Computed values

We ran PBEsol ΔSCF on r2SCAN+rVV10 geometries on a C atom (in C16H41N4Nb; bonded to 2 H, N and C; C-N 1.50 Å, C-C 1.51 Å) of reacted Nb(NtBu)(NEt2)3 (turned into C16H41N4Nb (with H2 from the slab, on O)) on α-cristobalite SiO2(101) with 4.9 Q³ silanols/nm² (coverage 0.61 × 10¹⁴ cm⁻²) (remark: not checked against measurements; other products may be lower) and found that its core-level C 1s binding-energy shift (relative to C bonded to 2 H, N and C in gaseous Nb(NtBu)(NEt2)3) is -0.10 eV.
When octafluorocyclobutane adsorbed on bare monoclinic HfO2(-111) (molecular adsorption, coverage 0.76 nm⁻²) is calculated with r2SCAN+rVV10 (remark: not checked against measurements), the adsorption energy (negative if bound) is -0.68 eV.
When ion-pair production in the gas phase (e + CuCl(PF3) → PF3⁺ + CuCl⁻ + e) is calculated with PBE0-D3(BJ)//ωB97X-D3(BJ) (remark: not checked against measurements), the thermochemical threshold energy at 0 K is 11.40 eV.
We ran PBEsol at r2SCAN's lattice on the N_{O}–H_{i} complex in monoclinic zirconium oxide [P21/c] (charge +2, at a 3-fold site of O, C1 symmetry, local vibrational mode: the highest of 3, mainly a stretch of N-H) and found that its harmonic wavenumber is 3230 cm-1.
When H2* on Al/Ni-terminated NiAl(110) precovered with 12.8 Al*/nm² (slab area 0.94 × 10⁻¹⁴ cm² per cell) is calculated with rev-vdW-DF2, the net Bader charge on the adsorbate is -0.02 e, the work function change on adsorption is -0.01 eV and the highest harmonic wavenumber of the adsorbate is 4270 cm-1.
When the reaction cyclo[C(CHC)CHCHCHCH]* → cyclo[C(CHC)CCHCHCH]* + H* on Ru(0001) is calculated with RPBE//rev-vdW-DF2, the activation barrier from the adsorbed reactant is 1.31 eV.
When a surface Al atom (bonded to 6 Ru and 3 Al, and to O of the adsorbate; level with the adsorbate-free surface's top heavy atom; one of 2 alike) beside reacted SiMe3(OMe) (split into C3H9OSi (on Al and Ru) and CH3 (on Al and Ru)) on bare RuAl(110) (coverage 1.00 per nm²) is calculated with r2SCAN on r2SCAN+rVV10 geometries (remark: other products may be lower), the Bader charge of Al (ground state) is 1.89 e and the Bader charge of Al (with the core hole, counting its charge) is 0.69 e.
We ran r2SCAN+rVV10 on the reaction RuO4 → RuO3* + O* at a full inhibitor layer of HCOOH (bound by HCOOH → CHO2* + ½ H2; 6.7 per nm²), less one molecule per cell, on bare Cu(111) (1.48 nm² cell) (remark: not checked against measurements; the inhibitors move aside, over an unknown barrier) and found that its reaction energy (from the separated reactants to the adsorbed products) is -2.84 eV.
We ran r2SCAN meta-GGA on wurtzite-type Al0.75Sc0.25N with lutetium substituted on 2.08% of the cation sites (no applied stress, one quasirandom Al35Sc12LuN48 supercell, single-domain homogeneous reversal by way of the h-BN-type structure) (remark: not checked against measurements) and found that its switching barrier is 128.0 meV per formula unit, its energy of the reversed state relative to the start, with the dopants left in place is 7.4 meV per formula unit and its spontaneous polarization (half the charge switched along c) is 116.4 μC/cm².
We ran HSE06 on r2SCAN geometries on an O atom (bonded to 2 Ga and 1 Zn; 2.94 Å from the defect) at an O vacancy (charge 0; the missing O was bonded to 2 In and 1 Ga; nearest metals In at 1.9 Å, In at 1.9 Å, Ga at 3.0 Å, In at 3.1 Å and Ga at 3.5 Å) in InGaZnO4 in the amorphous phase (remark: such values missed their lab check; a learned potential made the glass; the sign means little, as η is near 1) and found that its quadrupole coupling C_Q of ¹⁷O is -3.05 MHz.
We ran harmonic transition-state theory on rev-vdW-DF2 on the reaction Ir(Cp)* + O* → Ir* + cyclo[CH(O)CHCHCHCH]* on Ir(111) (remark: this method missed its lab check on barriers; the saddle is only one stage's, and another may be higher; a much lower path may exist; DFT didn't follow the whole path) and found that its log10 of the forward rate constant in s⁻¹ (200 °C, per site at unit coverages) is -14.4, its log10 of the forward rate constant in s⁻¹ (300 °C, per site at unit coverages) is -10.0, its log10 of the forward rate constant in s⁻¹ (400 °C, per site at unit coverages) is -6.9 and its log10 of the backward rate constant in s⁻¹ (300 °C, per site at unit coverages) is 0.9.
We ran DFT-LDA on vacancy-compensated Sb-doped ZrO2 (monoclinic, P21/c) with 6.25% Sb on cation sites and 1.56% vacancies on O sites (stress-free, Zr30Sb2O63 SQS supercell, one configuration) and found that its mean static permittivity (at fixed strain) is 20.7, its lowest principal static permittivity (at fixed strain) is 17.5, its middle principal static permittivity (at fixed strain) is 21.6 and its highest principal static permittivity (at fixed strain) is 23.0.